compound & system & method & remark & ΔE$_{sub}$ [eV] \\
\hline
rhombohedral aluminium carbide & point defect $\mathrm{Br_{C}}$ (5-fold site), 1 of 27 replaced & r2SCAN+D3(BJ)+SOC & doubtful: it includes the strain energy of another functional's geometry & 5.91 \\